Calculated properties

| formula | case | theory | remark | decadic logarithm of the forward rate constant in 1/s, corrected for zero-point energy, at 125 °C | decadic logarithm of the forward rate constant in 1/s, corrected for zero-point energy, at 400 °C | base-10 logarithm of the reverse rate constant (s⁻¹) including zero-point energy at 125 °C | base-10 logarithm of the reverse rate constant (s⁻¹) including zero-point energy at 400 °C |
|---|---|---|---|---|---|---|---|
| O vacancy near the interface of La-doped HfO2/SiO2 on Si(001) | 0.2 Å into the amorphous HfO2 from interface 2, the first interface of SiO2 with HfO2, total charge 0, reaction: the O vacancy + H2 → 2 H on its cations | RPBE + transition-state theory with a kT/h prefactor | one path at one site in one model; the bonds that change differ from those named; not checked against measurements | 10.4 | 11.7 | 7.8 | 10.1 |
| silicon dangling bond with two Si neighbors and one O neighbor, near the interface between Si(001) and SiO2 | 1.2 Å into the Si from interface 1, total charge 0, reaction: Si• + HF → Si-F + H | HSE06 + transition-state theory with a kT/h prefactor | one path at one site in one model; the released atom ends up bonded, not free; not checked against measurements | 4.1 | 7.9 | -9.4 | -0.1 |
| ordinary In-O bond in the near-interface region of a-SiO2 on a-InGaZnO4, model 2 | 0.4 Å into the amorphous SiO2 from interface 1, total charge 0, reaction: In-O + NH3 → In-NH2 + H-O | HISS + transition-state theory with a kT/h prefactor | one path at one site in one model; the bonds that change differ from those named; may include a change elsewhere in the stack; not checked against measurements | -26.9 | -10.4 | 11.0 | 12.0 |
| a Si dangling bond (backed by one Ge, one O and one Si) near the interface of HfO2/SiO2 on Si0.75Ge0.25(001) strained to Si | 0.6 Å into the Si0.75Ge0.25 from interface 1, the upper (001) face of Si0.75Ge0.25 against SiO2, total charge 0, reaction: Si-H → bare Si + H in a nearby bond | HISS + transition-state theory with a kT/h prefactor | one path at one site in one model; the same calculation in HSE06 missed its lab check | -30.1 | -12.3 | 1.6 | 6.5 |